Crystal	Space group	System	Theory	E_form [eV]
PtBa2LiO6	No. 225	neutral Ba vacancy, 40-atom cell, chemical potentials of the pure elements	PBEsol	8.98